According to r²SCAN+U, tetragonal CuTcO4 (#88) has a density of 4.62 g/cc and an energy above the lowest-energy combination of other phases of 45 meV atom⁻¹.